According to HISS, Ir2CoAl3 [P4/mmm] has a computed E_gap of 0.00 eV. According to r2SCAN, BaSrCaWO6 [Cm] has a computed E_gap of 3.48 eV.